First-principles data

WMoTe₃S, isolated sheet by PET-OMat-S (machine-learned potential) -> mixing energy relative to isostructural WMoTe₄ and WMoS₄ sheets -25.37 meV/atom